1. fluorinated monoclinic HfO2(-111), with 18.3 F per nm², reaction Hf(NH2)4* → Hf vacancy + Hf(NH2)4(g) at a top Hf atom (originally bonded to already come out onto the surface, 6.3 Å from its site, and has 6 F), in a rebuilt form of the surface, 1.31 nm² cell: ωB97M-V//r²SCAN+rVV10 (remark: not checked against measurements; the surface has many rebuilt forms, and lower ones may exist; the surface is metastable, as it has a lower form) energy to desorb the etch product 4.58 eV
2. bare Co(0001), Ru atom (in C10H9Ru; bonded to 10 C) of reacted RuCp2 (split into C10H9Ru (on Co) and H (on Co)), coverage 1.19 per nm²: r²SCAN on r²SCAN+rVV10 geometries (remark: other products may be lower) ground-state QTAIM charge of Ru 0.62 e, final-state partial charge on Ru from Bader analysis, including the charge of the core hole 0.36 e, gain in QTAIM electron population of the adsorbate due to the core hole (exaggerates the charge transfer) 0.68
3. two-atom system of uncharged Na and Cl in free space, sign convention: + for a positive Cl end, state: lowest found: scalar-relativistic r²SCAN dipole moment μ at an interatomic distance of 0.9 Å -1.21 D, dipole moment μ at an interatomic distance of 1 Å -1.30 D, dipole moment μ at an interatomic distance of 1.1 Å -1.79 D, dipole moment μ at an interatomic distance of 1.2 Å -2.74 D, dipole moment μ at an interatomic distance of 1.3 Å -3.97 D, dipole moment μ at an interatomic distance of 1.4 Å -5.10 D
4. a-InGaZnO (In:Ga:Zn = 4:2:3), O atom (bonded to 1 In, 1 Ga and 2 Zn; 3.10 Å from the defect) at interstitial H (charge -1; as a hydroxyl; nearest metals Zn at 2.4 Å, Zn at 2.6 Å, Ga at 2.7 Å, In at 2.8 Å and In at 2.8 Å): DFT (r2SCAN) (remark: not checked against measurements; a learned potential made the glass; metals trap two of the electrons, and in HSE06 such forms are almost never as stable as charge +1; without the cell's charged background, about 0.2 eV higher per unit of positive charge; with the core hole its sign may differ) initial-state contribution to the O 1s binding energy shift from the average over O atoms in the defect-free film 0.25 eV, defect-induced initial-state shift in the O 1s binding energy of the same atom 0.15 eV